Compound; Case; Method; Remark; Result
As vacancy with 2 added H near the interface of Al2O3 on As-terminated GaAs(001); 0.7 Å into the GaAs from interface 1, the upper As-terminated (001) face of GaAs against Al2O3; HSE06; "one site in one model; one charge is only metastable; this method missed its lab check"; transition level above valence band of GaAs (0/-1) -0.06 eV
arsenic vacancy near the interface between HfO2 and Ga-terminated GaAs(001); 7.6 Å into the GaAs from interface 1, the upper cation-terminated (001) face of GaAs against HfO2, at a site bonded to 4 Ga; HSE06; "one site in one model; the defect moves or rebonds away from this site; this method missed its lab check"; "transition level above valence band of GaAs (-1/-3) 1.16 eV; transition level below conduction band of GaAs (-1/-3) 0.09 eV; transition level above valence band of amorphous HfO2 (-1/-3) 3.31 eV; transition level below conduction band of amorphous HfO2 (-1/-3) 2.25 eV"